Simulation summary

NiZnP2S6 (space group No. 9) by HSE => theoretical minimum vertical gap between the valence and conduction bands 2.78 eV
monoclinic GaTe (space group C2/m) by HSE => theoretical minimum vertical gap between the valence and conduction bands 1.74 eV; vs experimental value: band gap 1.8 eV (layered, 0 K)
Cu2TiO3 (copper titanium oxide) (space group No. 194) by HSE => theoretical minimum vertical gap between the valence and conduction bands 3.77 eV, calculated density 2.40 g/cm³, formation energy ΔEcp relative to the most competing phases 85 meV/atom
KSc6Zr2N9 (potassium scandium zirconium nitride) (space group No. 164) by r²SCAN => theoretical minimum vertical gap between the valence and conduction bands 1.60 eV
NaLiF2 (sodium lithium fluoride) (space group No. 123) by HSE => theoretical minimum vertical gap between the valence and conduction bands 9.50 eV
BaSiP2 (space group No. 122) by HSE => theoretical minimum vertical gap between the valence and conduction bands 1.41 eV, theoretical band gap with SOC 1.41 eV
C2F4 (space group No. 14) by HSE => theoretical minimum vertical gap between the valence and conduction bands 6.42 eV
MnSn2O5 (manganese tin oxide) (space group No. 2) by HSE => theoretical minimum vertical gap between the valence and conduction bands 1.86 eV, calculated density 6.30 g/cm³, formation energy ΔEcp relative to the most competing phases 44 meV/atom